Computed values

Compound & Symmetry & Case & Functional & Remark & Result \\
\hline
YScN2 & P4/mmm & (110) surface, 9.4 Å film & hybrid DFT (HSE06) & - & ionization energy 3.67 eV \\
cubic Ag4Br3Cl & Pm-3m, no. 221 & - & DFT-PBE & - & max. Γ phonon freq. (computed cell) 125.4 cm⁻¹; enthalpy of mixing ΔH_mix from the Fm-3m end members AgCl and AgBr 3.094 meV atom⁻¹ \\
Ga6Te3Se2S & - & nanosheet & DFT-PBEsol & doubtful: the cell and its end members may not have kept one structure & ΔE_mix vs. isostructural 2D Ga2TeSe and 2D Ga2TeS -1.648 meV atom⁻¹ \\
epsilon-Cu3Sn & Pmmn & (100) surface, 4.3 Å film & DFT-PBE & doubtful: it includes the strain energy of another functional's geometry & surface energy γ 0.95 J/m² \\